Compound & Symmetry & Case & expt. & Method & Remark & Result \\
\hline
Cs3KAg2Sb2 & Pm & - & - & HSE & - & average distance between Sb and its 2 nearest neighbours 2.708 Å \\
ScGeSe(1 0 0) & P4/nmm & 9.2 Å thick layer & - & HSE & - & calculated VBM–CBM gap 0.0 eV \\
MoNiCu2 & P4mm & (110) surface, 9.1 Å film & - & r²SCAN & - & mean nearest-neighbour (NN) spacing 2.471 Å; slab thickness between the outermost nuclei 7.240 Å; shortest interatomic distance 2.429 Å \\
La2Si2O7 & P1 & Cl substituting for O (site 11 of 14), 1 in 28 & - & HSE & doubtful: a hybrid seldom loses a moment, so this one has probably kept a false state from its start & calculated widest DOS gap near the Fermi level E$_{F}$ 5.588 eV; calculated gap between the highest occupied and lowest unoccupied levels 0.000 eV; total magnetization of the cell 0.000 Bohr magnetons; highest spin moment of any atom 0.000 Bohr magnetons \\
HfZr4C5 & I4/mmm & - & - & PET-OMat-S (machine-learned potential) & - & cell volume per atom 13 Å³ per atom \\
intermetallic MoPt$_{5}$ & - & (010) slab, ~12 Å thick, outermost Pt replaced by Ir & - & v2-sregTM & - & calculated VBM–CBM gap 0.0 eV \\
Rb$_{4}$Mg$_{2}$IClBr$_{6}$ & C2/m & - & - & evGW0@r²SCAN & - & calculated VBM–CBM gap 5.9 eV \\
MgSeO$_{3}$ & Pnma & - & MgSeO3 (amorphous): formation enthalpy -892.22 kJ/mol (298 K) & HSE & - & E$_{f}$ -1.7 eV per atom \\
LaCo$_{2}$AsN(1 0 0) & Cmcm & 3.7 Å thick layer & - & WC & - & net spin moment 0.3 μB/atom \\
Y$_{4}$AsTe$_{3}$(1 0 0) & I4/mmm & 12.0 Å thick layer & - & N12 & doubtful: it includes the strain energy of another functional's geometry & surface energy σ 0.4 J m-2 \\
intermetallic Ir$_{4}$Cu$_{3}$Pd & C222 & - & - & r²SCAN & - & bulk modulus 268 GPa \\
intermetallic Sc$_{2}$In$_{3}$ & P4/m & - & - & r²SCAN+SOC & doubtful: it includes the strain energy of another functional's geometry & E$_{f}$ -0.5 eV per atom \\